Calculated properties

[DFT (r2SCAN)] Mn7O8(AsO4) in F-43m: average volume per atom = 10.9 Å³ per atom
[DFT (r2SCAN)] EuH3 in Fm-3m, no. 225: average volume per atom = 9.6 Å³ per atom
[r2SCAN+rVV10] Be11C4N2 in Pm, no. 6: average volume per atom = 7.0 Å³ per atom
[r2SCAN0] TlCdZrF7 in Cmcm, no. 63: average volume per atom = 15.9 Å³ per atom
[DFT (r2SCAN)] Cs3AlH4I2 in P4/nbm, no. 125: average volume per atom = 31.4 Å³ per atom
[DFT (r2SCAN)] Li2NbMoO4 in P-6m2, no. 187: average volume per atom = 9.3 Å³ per atom
[DFT (PBE)] Sc3Fe2Si3 in Cmcm, no. 63: average volume per atom = 15.8 Å³ per atom
[DFT (r2SCAN)] CuInP2Se6 in P31c, no. 159: average volume per atom = 25.3 Å³ per atom